{"compound": "HfSn3S3Se5", "space_group": "P3m1", "system": "neutral Se-on-Sn antisite (site 3 of 3), 36-atom cell, from the pure elements", "method": "r2SCAN+D3(BJ)", "remark": "doubtful: it includes the strain energy of another functional's geometry", "defect formation enthalpy ΔH_f [eV]": 2.25}
{"compound": "Fe5Al2Si", "space_group": "Fmmm", "system": "neutral Si-on-Fe antisite (14-fold site), 32-atom cell, from the pure elements", "method": "DFT (PBEsol)", "defect formation enthalpy ΔH_f [eV]": 1.34}
{"compound": "tetragonal Ca₂GaIr₂Si", "space_group": "P4mm", "system": "neutral Si antisite on the Ga site, 24-atom cell, from the pure elements", "method": "OFR2", "remark": "doubtful: it includes the strain energy of another functional's geometry", "defect formation enthalpy ΔH_f [eV]": -0.46}
{"compound": "Cd4HgSSe4", "space_group": "Imm2", "system": "neutral Cd vacancy (site 2 of 4), 30-atom cell, from the pure elements", "method": "HSE06 hybrid DFT", "remark": "doubtful: it includes the strain energy of another functional's geometry", "defect formation enthalpy ΔH_f [eV]": 4.63}
{"compound": "BaPtAl6", "space_group": "P4/mmm", "system": "neutral Al interstitial, 32-atom cell, from the pure elements", "method": "SCAN", "remark": "doubtful: it includes the strain energy of another functional's geometry", "defect formation enthalpy ΔH_f [eV]": 0.75}
{"compound": "tetragonal As₃AuLa₂Rh₄", "space_group": "P4̄m2", "system": "neutral vacant Rh site (site 2 of 3), 30-atom cell, from the pure elements", "method": "HSE06 hybrid DFT", "remark": "doubtful: it includes the strain energy of another functional's geometry", "defect formation enthalpy ΔH_f [eV]": 1.70}
{"compound": "tetragonal Ga₆PtSr", "space_group": "P4/mmm", "system": "neutral Ga antisite on the Pt site, 32-atom cell, from the pure elements", "method": "WC", "remark": "doubtful: it includes the strain energy of another functional's geometry", "defect formation enthalpy ΔH_f [eV]": 1.75}
{"compound": "trigonal AsO₆SbSr", "space_group": "P312", "system": "neutral O self-interstitial, 27-atom cell, from the pure elements", "method": "r2SCAN meta-GGA", "defect formation enthalpy ΔH_f [eV]": 1.55}
{"compound": "monoclinic B₃Cd₅ClO₉", "space_group": "Cm", "system": "neutral vacant B site (site 1 of 2), 36-atom cell, from the pure elements", "method": "r2SCAN meta-GGA", "defect formation enthalpy ΔH_f [eV]": 10.62}
{"compound": "triclinic C₇Ta₄Zr₃", "space_group": "P1", "system": "neutral C self-interstitial, 42-atom cell, from the pure elements", "method": "r2SCAN+SOC", "remark": "doubtful: it includes the strain energy of another functional's geometry", "defect formation enthalpy ΔH_f [eV]": 4.15}
{"compound": "monoclinic BiGaSb₂Te₆", "space_group": "Cm", "system": "neutral vacant Sb site (site 2 of 2), 30-atom cell, from the pure elements", "method": "rVV10", "defect formation enthalpy ΔH_f [eV]": 1.49}
{"compound": "monoclinic BiGaGe₃Te₆", "space_group": "Cm", "system": "neutral vacant Ge site (site 2 of 3), 33-atom cell, from the pure elements", "method": "PET-OMat-S (machine-learned potential)", "remark": "doubtful: it includes the strain energy of another functional's geometry", "defect formation enthalpy ΔH_f [eV]": 1.04}
{"compound": "cubic Ir₇Mo", "space_group": "Fm3̄m", "system": "neutral vacant Ir site (next to 10 Ir and 2 Mo), 32-atom cell, Ir-rich", "method": "DFT-LDA", "remark": "doubtful: it includes the strain energy of another functional's geometry", "defect formation enthalpy ΔH_f [eV]": 2.82}
{"compound": "rhombohedral CdF₆Rh", "space_group": "R3̄", "system": "neutral vacant F site, 32-atom cell, from the pure elements", "method": "r2SCAN meta-GGA", "defect formation enthalpy ΔH_f [eV]": 3.20}
{"compound": "tetragonal Co₄Fe₅Ni", "space_group": "P4/m", "system": "neutral vacant Fe site (next to 8 Co), 30-atom cell, from the pure elements", "method": "DFT (PBEsol)", "defect formation enthalpy ΔH_f [eV]": 1.73}
{"compound": "rhombohedral N₄Th₃", "space_group": "R3̄m", "system": "neutral vacant Th site (4-fold site), 28-atom cell, N-rich", "method": "SOGGA", "defect formation enthalpy ΔH_f [eV]": 6.93}
{"compound": "Ba2RuH6", "space_group": "Fm-3m", "system": "neutral Ba vacancy, 36-atom cell, from the pure elements", "method": "DFT (PBEsol)", "defect formation enthalpy ΔH_f [eV]": 5.77}
{"compound": "orthorhombic ordered In₀.₂₅Ga₀.₇₅As₀.₂₅Sb₀.₇₅", "space_group": "Pmm2", "system": "neutral As antisite on the Sb site (site 3 of 3), 32-atom cell, from the pure elements", "method": "rev-vdW-DF2", "remark": "doubtful: it includes the strain energy of another functional's geometry", "defect formation enthalpy ΔH_f [eV]": -0.32}
{"compound": "hexagonal N₄NbTiZr₂", "space_group": "P6̄m2", "system": "neutral Zr antisite on the Nb site, 72-atom cell, from the pure elements", "method": "N12", "remark": "doubtful: it includes the strain energy of another functional's geometry", "defect formation enthalpy ΔH_f [eV]": -1.18}
{"compound": "monoclinic Cu₂RhZn₅", "space_group": "C2/m", "system": "neutral vacant Zn site (next to 4 Cu, 2 Rh and 6 Zn), 32-atom cell, from the pure elements", "method": "BEEF-vdW", "remark": "doubtful: it includes the strain energy of another functional's geometry", "defect formation enthalpy ΔH_f [eV]": 0.72}
{"compound": "trigonal ordered Zr₀.₇₅Ti₀.₂₅As", "space_group": "P3m1", "system": "neutral vacant As site (site 2 of 4), 32-atom cell, from the pure elements", "method": "HSE06 hybrid DFT", "remark": "doubtful: it includes the strain energy of another functional's geometry", "defect formation enthalpy ΔH_f [eV]": 4.10}
{"compound": "monoclinic CuH₄O₄P₂", "space_group": "P2₁/c", "system": "neutral vacant O site (site 2 of 2), 44-atom cell, from the pure elements", "method": "r2SCAN+D3(BJ)", "defect formation enthalpy ΔH_f [eV]": 3.71}
{"compound": "rhombohedral Al₃AsIn₄P₆", "space_group": "R3m", "system": "neutral P antisite on the In site (site 2 of 4), 42-atom cell, from the pure elements", "method": "HSE06 hybrid DFT", "remark": "doubtful: it includes the strain energy of another functional's geometry", "defect formation enthalpy ΔH_f [eV]": 2.70}
{"compound": "monoclinic ordered Mg₀.₅Zn₀.₅Se", "space_group": "Cm", "system": "neutral vacant Zn site (site 3 of 3), 24-atom cell, from the pure elements", "method": "DFT-LDA", "remark": "doubtful: it includes the strain energy of another functional's geometry", "defect formation enthalpy ΔH_f [eV]": 3.69}
{"compound": "tetragonal PS₄Sc₄", "space_group": "I4/m", "system": "neutral vacant P site, 36-atom cell, from the pure elements", "method": "DFT (PBEsol)", "defect formation enthalpy ΔH_f [eV]": 2.47}
{"compound": "hexagonal Cr₆MgP₄", "space_group": "P6̄m2", "system": "neutral vacant P site (9-fold site), 33-atom cell, from the pure elements", "method": "MACE-MPA-0 (machine-learned potential)", "defect formation enthalpy ΔH_f [eV]": 2.94}
{"compound": "monoclinic ordered In₀.₆Ga₀.₄Te", "space_group": "C2/m", "system": "neutral In antisite on the Te site (site 1 of 3), 30-atom cell, from the pure elements", "method": "PET-OMat-S (machine-learned potential)", "defect formation enthalpy ΔH_f [eV]": 0.62}
{"compound": "skutterudite P₃Rh", "system": "neutral vacant P site, 32-atom cell, Rh-rich", "method": "r2SCAN+SOC", "remark": "doubtful: it includes the strain energy of another functional's geometry", "defect formation enthalpy ΔH_f [eV]": 2.62}
{"compound": "Ba2LaFeO6", "space_group": "Fm-3m", "system": "neutral O vacancy, 30-atom cell, from the pure elements", "method": "r2SCAN meta-GGA", "remark": "not the ground state", "defect formation enthalpy ΔH_f [eV]": 2.24}
{"compound": "tetragonal BiInPt₅", "space_group": "P4/mmm", "system": "neutral vacant Pt site (10-fold site), 28-atom cell, from the pure elements", "method": "WC", "remark": "doubtful: it includes the strain energy of another functional's geometry", "defect formation enthalpy ΔH_f [eV]": 0.66}
{"compound": "V3SiC", "space_group": "Pnma", "system": "neutral Si vacancy, 40-atom cell, from the pure elements", "method": "DFT-LDA", "remark": "doubtful: it includes the strain energy of another functional's geometry", "defect formation enthalpy ΔH_f [eV]": 4.06}
{"compound": "trigonal ordered Sc₀.₁₂₅In₀.₁₂₅Al₀.₇₅N", "space_group": "P3m1", "system": "neutral O interstitial, 48-atom cell, from the pure elements", "method": "HSE06 hybrid DFT", "remark": "doubtful: it includes the strain energy of another functional's geometry", "defect formation enthalpy ΔH_f [eV]": 0.35}